Calculated properties

Within r2SCAN + T-matrix and Boltzmann transport, Bi on As's site in zinc-blende InAs (F-43m) (neutral, 1e20 defects/cm³) (remark: this method missed its lab check; the host's gap nearly or wholly closes in this functional) is found to have an average rate of phonon scattering by defects at 0.5 THz from bond-stiffness changes alone of 0.017 ns⁻¹, an average rate of phonon scattering by defects at 1 THz from bond-stiffness changes alone of 0.83 ns⁻¹, an average rate of phonon scattering by defects at 1.5 THz from bond-stiffness changes alone of 42 ns⁻¹ and an average rate of phonon scattering by defects at 2 THz from bond-stiffness changes alone of 21 ns⁻¹.

An added Si atom (bonded to 2 O at 1.66 to 1.78 Å and 2 Ti at 2.50 to 2.54 Å; 2.0 Å into the orthorhombic Hf0.5Zr0.5O2 from the electrode's outer plane that the polarization points towards) at Si on Hf's site (2.0 Å into the orthorhombic Hf0.5Zr0.5O2 from the electrode's outer plane that the polarization points towards) in a stack of TiN(111)/Hf0.5Zr0.5O2 (orthorhombic)/TiN(111) + 5.6 O/nm² was studied in PBEsol ΔSCF on r2SCAN geometries (remark: atoms' shifts narrowly missed their lab check; one small model of the interface; the oxide has a head-to-head domain wall; includes a wider rearrangement of the stack; atoms move off their sites; the oxide's binding energies are probably too high), where its Fermi-level-referenced Si 2p binding energy (calibrated with one measured line) equals 100.25 eV.

Within transition-state theory with Eckart tunneling on ωB97M-V//ωB97X-D3(BJ), the homogeneous gas reaction in which Nb(CH3)3Cl2 and Zn(C2H5)2 swap ligands to yield Nb(C2H5)(CH3)2Cl2 and Zn(C2H5)(CH3) (remark: not checked against measurements; a lower saddle may exist) is found to have a log₁₀ reaction probability per collision (100 °C, high-pressure limit) of -10.3, a log₁₀ reaction probability per collision (200 °C, high-pressure limit) of -9.6, a log₁₀ reaction probability per collision (300 °C, high-pressure limit) of -9.1 and a log₁₀ reaction probability per collision (400 °C, high-pressure limit) of -8.8.

Within r²SCAN, an O atom (bonded to 3 Zn; 2.81 Å from the defect) at an O vacancy holding two H (charge +2; as one H on metal and a hydroxyl; the missing O was bonded to 1 Ga and 3 Zn; nearest metals Ga at 1.8 Å, Zn at 1.9 Å, Zn at 2.5 Å, Ga at 3.2 Å and Zn at 3.2 Å) in non-crystalline Ga-Zn oxide of metal composition Ga:Zn = 1:5 (remark: such values missed their lab check; a learned potential made the glass) is found to have a nuclear quadrupole coupling constant C_Q of ¹⁷O of 3.31 MHz and an EFG asymmetry parameter η of 0.32.

The antimony monovacancy (V_Sb) in gallium(III) antimonide (charge +3) was studied in GGA-PBEsol (remark: a lower structure may have been missed; this charge state may not be the stable one), where its distance of the 4 nearest-neighbour Ga atoms from the vacant lattice site equals 3.20 Å.

Within r2SCAN-D4//ωB97X-D3(BJ), the electron-induced heterolytic dissociation Cr(C2H4)(CO)5 → Cr(CO)5⁻ + C2H4⁺ in the gas phase (remark: not checked against measurements) is found to have a minimum energy thermochemically required for the reaction at 0 K of 8.98 eV.

Within RPBE, magnesium grain boundary diffusion in fcc rhodium at the Σ9 (221)[1-10] symmetric tilt GB (remark: the same calculation in r2SCAN missed its lab check) is found to have a segregation energy from the Rh lattice interior, most stable bulk site as reference (negative = stable segregation) of -0.16 eV.

Within r²SCAN, the (Si_Ga–Cu_Ga) defect complex in gallium(III) arsenide (charge -1, Cs symmetry, atom: the defect's Si, with 4 As as neighbours) is found to have a highest local vibrational mode (LVM) frequency with only this atom allowed to move of 351 cm-1, a middle principal Einstein frequency of the atom with the rest of the lattice held fixed of 333 cm-1 and a lowest principal Einstein frequency of the atom with the rest of the lattice held fixed of 331 cm-1.